Q: What does harmonic transition-state theory on RPBE//rev-vdW-DF2 give for cyclo[CH(SiCl₂)CHCHCHCH]* dissociation to (Cp)* and SiCl₂* over Si-terminated C49 TiSi₂(021) (indexed with a < c < b)?
A: The log10 of the forward rate constant in s⁻¹ at 200 °C is 5.8, the log10 of the forward rate constant in s⁻¹ at 300 °C is 7.2, the log10 of the forward rate constant in s⁻¹ at 400 °C is 8.2 and the base-10 logarithm of the per-site reverse rate constant in s⁻¹ at 300 °C and unit coverages is 5.3.

Task: estimate the harmonic transition-state theory on rev-vdW-DF2 result for the dissociation of BHOC(CF₃)(CHC(CF₃)(O))* into hfac* and BH* on the Ir(111) surface (hfac: hexafluoroacetylacetonate) (remark: this method missed its lab check on barriers).
Answer: log10 of the forward rate constant in s⁻¹ at 200 °C 3.9, log10 of the forward rate constant in s⁻¹ at 300 °C 5.4, log10 of the forward rate constant in s⁻¹ at 400 °C 6.5 and base-10 logarithm of the per-site reverse rate constant in s⁻¹ at 300 °C and unit coverages 5.9